First-principles data

Ba3Bi2O6 (space group P-1)
functional: r2SCAN
electronic permittivity: 4.01
ionic permittivity: 14.7
refractive index: 2.00
birefringence: 0.069
reflectance below the gap: 0.112
electronic polarisability: 27.6 Å³ per formula unit